Computed values

According to LDA, ordered HfTe0.75Se0.25 in C2 (remark: doubtful: it includes the strain energy of another functional's geometry) has a ΔH_f of -0.9 eV/atom.
According to EAM (force field), CoAu5 intermetallic in P4/mmm has a minimum optical phonon frequency ω_min at the Γ point (imaginary modes negative) of 43.50 cm⁻¹.
According to HSE, ordered Ti2Ga0.5Al0.5N(11-20) surface in P-6m2 (4.5 Å thick film) has a density of states N(E) averaged over approximately E_F ± 0.2 eV of 0.236 states/eV per atom.
At the rVV10 level, BiSbSSe2 in Pm shows a calculated electronic band gap of 0.3 eV.
According to SCAN+rVV10, neutral vanadium on the tin site (10-fold site) in ZrV6Sn4 intermetallic in C2/m (33-atom host supercell) has a density of states N(E) averaged over approximately E_F ± 0.4 eV of 0.674 states/eV per atom.
According to GGA-PBEsol, the (0001) surface plane of Mg6IrPd2 intermetallic in P-3m1 (8.5 Å thick film) (remark: doubtful) has a density of states N(E) averaged over approximately E_F ± 0.2 eV of 0.416 states/eV per atom.
At the GGA-PBEsol level, ordered Cd0.25Zn0.5Hg0.25Te in I-4 shows an elastic constant C44 of 25.30 GPa, a VRH Poisson's ratio of 0.322, a longitudinal acoustic velocity (polycrystalline average) of 3.321 km/s, a speed of sound (shear waves, polycrystal) of 1.703 km/s and a θ_D from elastic constants of 180.8 K.
At the r²SCAN+SOC level, the (11-20) surface of Pt2PdTe6 in P-31m (10.5 Å film) (remark: doubtful: the cell, or its vacuum, may be too small for this result) shows a vacuum work function of 5.0 eV.